[LDA] PtTe (R-3m), free-standing 2D crystal, number of layers: 3: density of states within about 0.2 eV of the Fermi level = 0.492 states/eV per atom